At the DFT (PBEsol) level, the band of the O-H stretch of OH bonded to Si (2 modes per cell) at the reacting site before the step O-H* + Si(nPr)(OMe)3 → O-Si(nPr)(OMe)2* + MeOH on amorphous SiO2 with 4.1 OH/nm² (cell covering 1.5 square nanometres) (remark: not checked against measurements; one small patch, and a learned potential made the glass) shows an out-of-plane IR intensity per cell of 67 km/mol.
According to rev-vdW-DF2, the band of the Ge-H stretch of GeH bonded to Ge and two Si (one mode per cell) at the reacting site after the step SiH4(g) → SiH3* + H* (at two bonded surface atoms (bare Ge and bare Ge)) on H/Si(110) (H-capped everywhere but the reacting site) (cell covering 1.3 square nanometres) (remark: not checked against measurements; the product may have lower forms) has an out-of-plane IR intensity per cell of 12 km/mol.
According to r2SCAN+rVV10, the band of the bend of NH bonded to two Si (the 3rd highest in wavenumber of 3 such; one mode per cell) on a-Si3N4 with 4.3 NH2 sites/nm² and 4.3 NH sites/nm² (cell covering 1.2 square nanometres) (remark: not checked against measurements; one small patch, and a learned potential made the glass) has an out-of-plane IR intensity per cell of 1.2 km/mol.